{"formula": "amorphous In-Ga oxide (In:Ga = 1:2)", "case": "In atom (bonded to 6 O; 3.89 Å from the defect) at interstitial H (charge -1; as a hydroxyl; nearest metals Ga at 2.3 Å, Ga at 2.5 Å, Ga at 2.5 Å, Ga at 2.6 Å and In at 3.0 Å)", "xc": "r2SCAN", "remark": "not checked against measurements; a learned potential made the glass; metals trap two of the electrons, and in HSE06 such forms are almost never as stable as charge +1; includes a lasting rearrangement of the glass; without the cell's charged background, about 0.2 eV higher per unit of positive charge; with the core hole its sign may differ", "initial-state chemical shift of the In 1s binding energy from its mean in the defect-free film [eV]": -0.02, "In 1s binding energy shift in the initial-state approximation, relative to the same atom without the defect [eV]": -0.02}
{"formula": "amorphous InGaZnO4 (cooled at 3 K/ps)", "case": "In atom (bonded to 5 O; 3.95 Å from the defect) at an O vacancy holding one H (charge -1; as H on metal; the missing O was bonded to 1 In, 1 Ga and 2 Zn; nearest metals Zn at 1.3 Å, Ga at 1.9 Å, Zn at 1.9 Å, In at 2.6 Å and Ga at 3.2 Å)", "xc": "r2SCAN", "remark": "not checked against measurements; a learned potential made the glass; it may ionize in a larger cell; metals trap two of the electrons, and in HSE06 such forms are almost never as stable as charge +1; without the cell's charged background, about 0.2 eV higher per unit of positive charge; with the core hole its sign may differ", "initial-state chemical shift of the In 1s binding energy from its mean in the defect-free film [eV]": -0.15, "In 1s binding energy shift in the initial-state approximation, relative to the same atom without the defect [eV]": -0.09}
{"formula": "amorphous InGaZnO_x (In/Ga/Zn molar ratio 3/2/1)", "case": "In atom (with a share of the trapped electrons; neighbours O at 2.15, 2.23, 2.23 and 2.33 Å; nearest metal Zn at 2.97 Å; 1.74 Å from the defect) at an O vacancy (charge 0; the missing O was bonded to 1 In, 1 Ga and 2 Zn; nearest metals In at 1.7 Å, Zn at 1.9 Å, Zn at 2.2 Å, Ga at 2.6 Å and In at 3.6 Å)", "xc": "r2SCAN", "remark": "not checked against measurements; a learned potential made the glass; includes a lasting rearrangement of the glass; with the core hole its sign may differ", "initial-state chemical shift of the In 1s binding energy from its mean in the defect-free film [eV]": 0.35, "In 1s binding energy shift in the initial-state approximation, relative to the same atom without the defect [eV]": 0.08}
{"formula": "amorphous In-Ga-Zn oxide (In:Ga:Zn = 10:1:1)", "case": "In atom (bonded to 5 O; 3.43 Å from the defect) at an O vacancy holding two H (charge +2; as one H on metal and a hydroxyl; the missing O was bonded to 2 In and 1 Ga; nearest metals Ga at 1.8 Å, In at 2.0 Å, In at 2.3 Å, In at 3.2 Å and In at 3.5 Å)", "xc": "r2SCAN", "remark": "not checked against measurements; a learned potential made the glass; without the cell's charged background, about 0.2 eV higher per unit of positive charge; with the core hole its sign may differ", "initial-state chemical shift of the In 1s binding energy from its mean in the defect-free film [eV]": 0.09, "In 1s binding energy shift in the initial-state approximation, relative to the same atom without the defect [eV]": 0.04}